Simulation summary

* disilicon dinitride oxide, O primary knock-on atom (PKA), sinoite structure, axes c < b < a, bonded to 2 Si, 200-atom cell at 0 K, kicked about 3° off [100], 18° from pointing at a bonded neighbour, on a line that passes 0.5 Å from the Si atom 1.6 Å ahead: r2SCAN molecular dynamics (remark: this method missed its lab check in oxides; from the kinematics of one head-on collision with a free atom) threshold H ion energy for any lasting displacement damage 153 eV, threshold He ion energy for any lasting displacement damage 53.4 eV, threshold B ion energy for any lasting displacement damage 35.5 eV, threshold F ion energy for any lasting displacement damage 34.5 eV, threshold Ar ion energy for any lasting displacement damage 41.9 eV, threshold As ion energy for any lasting displacement damage 59.0 eV
* HfO2, recoiling O atom, monoclinic baddeleyite structure, axes a < b < c, β = 99°, bonded to 3 Hf, 192-atom cell at 0 K, kicked about 3° off [010], 40° from pointing at a bonded neighbour, on a line that passes 1.2 Å from the O atom 2.5 Å ahead: r2SCAN molecular dynamics (remark: this method missed its lab check in oxides; from the kinematics of one head-on collision with a free atom) threshold H ion energy for any lasting displacement damage 96.8 eV, threshold He ion energy for any lasting displacement damage 33.7 eV, threshold B ion energy for any lasting displacement damage 22.4 eV, threshold F ion energy for any lasting displacement damage 21.8 eV, threshold Ar ion energy for any lasting displacement damage 26.4 eV, threshold As ion energy for any lasting displacement damage 37.2 eV
* aluminum antimonide (F-43m), Al primary knock-on atom (PKA), bonded to 4 Sb, 144-atom cell at 0 K, kicked along [-1 1 0.2], 43° from pointing at a bonded neighbour, on a line that passes 0.6 Å from the Al atom 4.3 Å ahead: r2SCAN molecular dynamics (remark: not checked against measurements; from the kinematics of one head-on collision with a free atom) threshold H ion energy for any lasting displacement damage 68.6 eV, threshold He ion energy for any lasting displacement damage 21.2 eV, threshold B ion energy for any lasting displacement damage 11.7 eV, threshold F ion energy for any lasting displacement damage 9.82 eV, threshold Ar ion energy for any lasting displacement damage 9.89 eV, threshold As ion energy for any lasting displacement damage 12.2 eV
* AlF3, recoiling Al atom, α-AlF3 structure, bonded to 6 F, 176-atom cell at 0 K, kicked about 3° off [10-10], 40° from pointing at a bonded neighbour, on a line that passes 1.1 Å from the F atom 1.4 Å ahead: r2SCAN molecular dynamics (remark: not checked against measurements; a lower window of damage may have been missed; from the kinematics of one head-on collision with a free atom) threshold H ion energy for any lasting displacement damage 558 eV, threshold He ion energy for any lasting displacement damage 172 eV, threshold B ion energy for any lasting displacement damage 94.9 eV, threshold F ion energy for any lasting displacement damage 79.9 eV, threshold Ar ion energy for any lasting displacement damage 80.5 eV, threshold As ion energy for any lasting displacement damage 99.5 eV